LAK on r2SCAN geometries run on boron-doped diamond (Fd-3m, 0.781% of C sites substituted, 1.4×10²¹ cm⁻³), periodic array of neutral dopants, at the undoped r2SCAN lattice, no spin-orbit coupling (remark: not checked against measurements) finished: Fermi-surface band velocity as a fraction of the undoped band's, corrected for folding by the dopant superlattice = 0.96, fraction of spectral weight remaining in the unfolded band at the Fermi surface (FS) = 89 %, projection of the band onto B atoms at the Fermi surface = 4.0 %, percentage contribution of the replaced atom to the undoped band at the Fermi level = 0.8 %
r²SCAN run on Li-doped ZnSe (F-43m, 3.4×10²⁰ cm⁻³, 1.56% of Zn sites substituted), periodic array of neutral dopants, at the undoped r2SCAN lattice, no spin-orbit coupling (remark: not checked against measurements) finished: Fermi-surface band velocity as a fraction of the undoped band's, corrected for folding by the dopant superlattice = 0.96, fraction of spectral weight remaining in the unfolded band at the Fermi surface (FS) = 95 %, projection of the band onto Li atoms at the Fermi surface = 0.3 %, percentage contribution of the replaced atom to the undoped band at the Fermi level = 0.3 %
HSE06 on r2SCAN geometries run on crystalline InAlP2 (P-4m2) with 6.8×10²⁰ cm⁻³ of Be impurities at 6.25% Al-site occupancy, ordered alloy, periodic array of neutral dopants, at the undoped r2SCAN lattice, no spin-orbit coupling (remark: not checked against measurements) finished: Fermi-surface band velocity as a fraction of the undoped band's, corrected for folding by the dopant superlattice = 1.01, fraction of spectral weight remaining in the unfolded band at the Fermi surface (FS) = 97 %, projection of the band onto Be atoms at the Fermi surface = 0.6 %, percentage contribution of the replaced atom to the undoped band at the Fermi level = 0.4 %
LAK on r2SCAN+rVV10 geometries run on Ge-doped 2H-WS2 (P63/mmc) with 2.08% of S sites substituted (7.7×10²⁰ cm⁻³), bulk layered crystal, periodic array of neutral dopants, at the undoped r2SCAN+rVV10 lattice, site symmetry 3m, no spin-orbit coupling (remark: not checked against measurements; another form is close in energy, and other methods may prefer it) finished: relative valence-band velocity after folding correction, at a hole filling of one per dopant = 0.90, percentage of spectral weight left in the unfolded valence band at the level reached if each dopant contributed one hole = 79 %, Ge contribution to the valence band at the one-hole-per-dopant level = 7.5 %, undoped-host share of the valence band on the replaced atom at the Fermi level for one hole per dopant = 0.7 %
r2SCAN on r2SCAN+rVV10 geometries run on I-doped 2H-WS2 (P63/mmc) with 2.08% of S sites substituted (7.7×10²⁰ cm⁻³), bulk layered crystal, periodic array of neutral dopants, at the undoped r2SCAN+rVV10 lattice, no spin-orbit coupling (remark: not checked against measurements; its carriers are neither clearly free nor bound) finished: conduction-band velocity normalised to the undoped value, after correction for supercell folding, at the energy to which one electron per dopant would fill the band = 0.99, unfolded conduction-band spectral weight at the Fermi level expected for one electron per dopant = 87 %, I-projected weight of the conduction band at the EF expected for one electron per dopant = 1.7 %, replaced-atom character of the undoped conduction band at the energy corresponding to a filling of one electron per dopant = 0.5 %
TASK on r2SCAN geometries run on Zn2SnO4 (P4122) with 6.25% Mo substitution for Zn (1.5×10²¹ cm⁻³), periodic array of neutral dopants, site beside 6 O, at the undoped r2SCAN lattice, no spin-orbit coupling (remark: not checked against measurements) finished: Fermi-surface band velocity as a fraction of the undoped band's, corrected for folding by the dopant superlattice = 0.96, fraction of spectral weight remaining in the unfolded band at the Fermi surface (FS) = 97 %, projection of the band onto Mo atoms at the Fermi surface = 2.1 %, percentage contribution of the replaced atom to the undoped band at the Fermi level = 0.9 %
r²SCAN run on Ge-doped AlN (P63mc, 6.25% of Al sites substituted, 3.0×10²¹ cm⁻³), periodic array of neutral dopants, at the undoped r2SCAN lattice, no spin-orbit coupling (remark: not checked against measurements; its carriers are neither clearly free nor bound) finished: conduction-band velocity normalised to the undoped value, after correction for supercell folding, at the energy to which one electron per dopant would fill the band = 1.01, unfolded conduction-band spectral weight at the Fermi level expected for one electron per dopant = 83 %, Ge-projected weight of the conduction band at the EF expected for one electron per dopant = 26 %, replaced-atom character of the undoped conduction band at the energy corresponding to a filling of one electron per dopant = 5.7 %
HSE06 on r2SCAN geometries run on Be-doped InSb (F-43m, 9.0×10²⁰ cm⁻³, 6.25% of In sites substituted), periodic array of neutral dopants, at the undoped r2SCAN+rVV10 lattice, no spin-orbit coupling (remark: not checked against measurements) finished: Fermi-surface band velocity as a fraction of the undoped band's, corrected for folding by the dopant superlattice = 0.98, fraction of spectral weight remaining in the unfolded band at the Fermi surface (FS) = 97 %, projection of the band onto Be atoms at the Fermi surface = 0.8 %, percentage contribution of the replaced atom to the undoped band at the Fermi level = 1.3 %
r²SCAN run on As-doped SnO2 (P42/mnm, 2.08% of Sn sites substituted, 5.7×10²⁰ cm⁻³), periodic array of neutral dopants, at the undoped r2SCAN lattice, no spin-orbit coupling (remark: not checked against measurements) finished: Fermi-surface band velocity as a fraction of the undoped band's, corrected for folding by the dopant superlattice = 0.96, fraction of spectral weight remaining in the unfolded band at the Fermi surface (FS) = 82 %, projection of the band onto As atoms at the Fermi surface = 7.4 %, percentage contribution of the replaced atom to the undoped band at the Fermi level = 1.1 %
HSE06 on r2SCAN geometries run on rutile GeO2 (P42/mnm) with Sb on 6.25% of the Ge sites (2.2×10²¹ cm⁻³), periodic array of neutral dopants, at the undoped r2SCAN lattice, no spin-orbit coupling (remark: not checked against measurements) finished: Fermi-surface band velocity as a fraction of the undoped band's, corrected for folding by the dopant superlattice = 1.03, fraction of spectral weight remaining in the unfolded band at the Fermi surface (FS) = 86 %, projection of the band onto Sb atoms at the Fermi surface = 15 %, percentage contribution of the replaced atom to the undoped band at the Fermi level = 3.4 %
TASK on r2SCAN geometries run on Si3Ge (P-4m2) with As on 1.04% of the Si sites (3.8×10²⁰ cm⁻³), ordered alloy, periodic array of neutral dopants, site beside 2 Si and 2 Ge, at the undoped r2SCAN lattice, site symmetry mm2, no spin-orbit coupling (remark: not checked against measurements; another form is close in energy, and other methods may prefer it) finished: Fermi-surface band velocity as a fraction of the undoped band's, corrected for folding by the dopant superlattice = 0.98, fraction of spectral weight remaining in the unfolded band at the Fermi surface (FS) = 95 %, projection of the band onto As atoms at the Fermi surface = 2.7 %, percentage contribution of the replaced atom to the undoped band at the Fermi level = 0.7 %
TASK on r2SCAN geometries run on F-43m ZnSe with [P_Se] = 1.4×10²¹ cm⁻³ (6.25% of Se sites), periodic array of neutral dopants, at the undoped r2SCAN lattice, no spin-orbit coupling (remark: not checked against measurements; the mass is rough, as the band is strongly mixed) finished: Fermi-surface band velocity as a fraction of the undoped band's, corrected for folding by the dopant superlattice = 1.02
HSE06 on r2SCAN geometries run on V-doped ZnO (P63mc, 6.25% of Zn sites substituted, 2.6×10²¹ cm⁻³), periodic array of neutral dopants, at the undoped r2SCAN lattice, no spin-orbit coupling (remark: not checked against measurements) finished: Fermi-surface band velocity as a fraction of the undoped band's, corrected for folding by the dopant superlattice = 0.98, fraction of spectral weight remaining in the unfolded band at the Fermi surface (FS) = 91 %, projection of the band onto V atoms at the Fermi surface = 7.1 %, percentage contribution of the replaced atom to the undoped band at the Fermi level = 2.7 %
LAK on r2SCAN geometries run on F-43m InAs with [Hg_In] = 1.1×10²¹ cm⁻³ (6.25% of In sites), periodic array of neutral dopants, at the undoped r2SCAN+rVV10 lattice, no spin-orbit coupling (remark: not checked against measurements) finished: Fermi-surface band velocity as a fraction of the undoped band's, corrected for folding by the dopant superlattice = 1.01, fraction of spectral weight remaining in the unfolded band at the Fermi surface (FS) = 76 %, projection of the band onto Hg atoms at the Fermi surface = 7.6 %, percentage contribution of the replaced atom to the undoped band at the Fermi level = 1.7 %
LAK on r2SCAN geometries run on F-43m AlAs with [C_Al] = 1.4×10²¹ cm⁻³ (6.25% of Al sites), periodic array of neutral dopants, at the undoped r2SCAN lattice, no spin-orbit coupling (remark: not checked against measurements) finished: conduction-band velocity normalised to the undoped value, after correction for supercell folding, at the energy to which one electron per dopant would fill the band = 0.95, unfolded conduction-band spectral weight at the Fermi level expected for one electron per dopant = 63 %, C-projected weight of the conduction band at the EF expected for one electron per dopant = 17 %, replaced-atom character of the undoped conduction band at the energy corresponding to a filling of one electron per dopant = 4.0 %
r²SCAN run on germanium-doped diamond (Fd-3m, 0.781% of C sites substituted, 1.4×10²¹ cm⁻³), periodic array of neutral dopants, at the undoped r2SCAN lattice, no spin-orbit coupling (remark: not checked against measurements) finished: conduction-band velocity normalised to the undoped value, after correction for supercell folding, at the energy to which one electron per dopant would fill the band = 1, unfolded conduction-band spectral weight at the Fermi level expected for one electron per dopant = 93 %, Ge-projected weight of the conduction band at the EF expected for one electron per dopant = 1.3 %, replaced-atom character of the undoped conduction band at the energy corresponding to a filling of one electron per dopant = 0.8 %
r²SCAN run on β-Ga2O3 (C2/m) with As on 8.33% of the Ga sites (3.2×10²¹ cm⁻³), periodic array of neutral dopants, site beside 6 O, at the undoped r2SCAN lattice, site symmetry m, no spin-orbit coupling (remark: not checked against measurements) finished: conduction-band velocity normalised to the undoped value, after correction for supercell folding, at the energy to which one electron per dopant would fill the band = 0.94, unfolded conduction-band spectral weight at the Fermi level expected for one electron per dopant = 79 %, As-projected weight of the conduction band at the EF expected for one electron per dopant = 4.2 %, replaced-atom character of the undoped conduction band at the energy corresponding to a filling of one electron per dopant = 4.0 %
HSE06 on r2SCAN geometries run on Al-doped ZnTe (F-43m, 5.6×10²⁰ cm⁻³, 3.12% of Zn sites substituted), periodic array of neutral dopants, at the undoped r2SCAN+rVV10 lattice, no spin-orbit coupling (remark: not checked against measurements) finished: Fermi-surface band velocity as a fraction of the undoped band's, corrected for folding by the dopant superlattice = 0.99, fraction of spectral weight remaining in the unfolded band at the Fermi surface (FS) = 96 %, projection of the band onto Al atoms at the Fermi surface = 9.8 %, percentage contribution of the replaced atom to the undoped band at the Fermi level = 1.7 %
TASK on r2SCAN geometries run on Zn2SnO4 (P4122) with 6.25% Ta substitution for Zn (1.5×10²¹ cm⁻³), periodic array of neutral dopants, site beside 6 O, at the undoped r2SCAN lattice, site symmetry 1, no spin-orbit coupling (remark: not checked against measurements; its carriers are neither clearly free nor bound) finished: conduction-band velocity normalised to the undoped value, after correction for supercell folding, at the energy to which one electron per dopant would fill the band = 0.94, unfolded conduction-band spectral weight at the Fermi level expected for one electron per dopant = 80 %, Ta-projected weight of the conduction band at the EF expected for one electron per dopant = 3.1 %, replaced-atom character of the undoped conduction band at the energy corresponding to a filling of one electron per dopant = 0.9 %
LAK on r2SCAN geometries run on F-43m BP with [Sn_B] = 1.3×10²¹ cm⁻³ (3.12% of B sites), periodic array of neutral dopants, at the undoped r2SCAN lattice, no spin-orbit coupling (remark: not checked against measurements) finished: Fermi-surface band velocity as a fraction of the undoped band's, corrected for folding by the dopant superlattice = 1, fraction of spectral weight remaining in the unfolded band at the Fermi surface (FS) = 79 %, projection of the band onto Sn atoms at the Fermi surface = 6.6 %, percentage contribution of the replaced atom to the undoped band at the Fermi level = 1.2 %
r²SCAN run on Ca-doped InAs (F-43m, 2.8×10²⁰ cm⁻³, 1.56% of In sites substituted), periodic array of neutral dopants, at the undoped r2SCAN+rVV10 lattice, no spin-orbit coupling (remark: not checked against measurements) finished: Fermi-surface band velocity as a fraction of the undoped band's, corrected for folding by the dopant superlattice = 0.90, fraction of spectral weight remaining in the unfolded band at the Fermi surface (FS) = 93 %, projection of the band onto Ca atoms at the Fermi surface = 1.4 %, percentage contribution of the replaced atom to the undoped band at the Fermi level = 0.4 %
r²SCAN run on crystalline Si3Ge (P-4m2) with 2.5×10²⁰ cm⁻³ of N impurities at 0.694% Si-site occupancy, ordered alloy, periodic array of neutral dopants, site beside 4 Si, at the undoped r2SCAN lattice, site symmetry m, no spin-orbit coupling (remark: not checked against measurements) finished: conduction-band velocity normalised to the undoped value, after correction for supercell folding, at the energy to which one electron per dopant would fill the band = 0.94, unfolded conduction-band spectral weight at the Fermi level expected for one electron per dopant = 91 %, N-projected weight of the conduction band at the EF expected for one electron per dopant = 0.6 %, replaced-atom character of the undoped conduction band at the energy corresponding to a filling of one electron per dopant = 0.2 %
LAK on r2SCAN geometries run on Zn2SnO4 (P4122) with 25% W substitution for Sn (3.1×10²¹ cm⁻³), periodic array of neutral dopants, at the undoped r2SCAN lattice, no spin-orbit coupling (remark: not checked against measurements; dopant states pin the Fermi level, so the carrier count is an estimate) finished: conduction-band velocity normalised to the undoped value, after correction for supercell folding, at the energy to which one electron per dopant would fill the band = 0.97, unfolded conduction-band spectral weight at the Fermi level expected for one electron per dopant = 88 %, W-projected weight of the conduction band at the EF expected for one electron per dopant = 4.2 %, replaced-atom character of the undoped conduction band at the energy corresponding to a filling of one electron per dopant = 5.7 %
LAK on r2SCAN geometries run on hexagonal SiC (4H, P6₃mc) containing 7.6×10²⁰ Be atoms/cm³ in place of 1.56% of the C atoms, periodic array of neutral dopants, site beside 4 Si (quasi-cubic), at the undoped r2SCAN lattice, site symmetry 3m, no spin-orbit coupling (remark: not checked against measurements; another form is close in energy, and other methods may prefer it) finished: relative valence-band velocity after folding correction, at a hole filling of one per dopant = 0.94, percentage of spectral weight left in the unfolded valence band at the level reached if each dopant contributed one hole = 77 %, Be contribution to the valence band at the one-hole-per-dopant level = 0.6 %, undoped-host share of the valence band on the replaced atom at the Fermi level for one hole per dopant = 1.1 %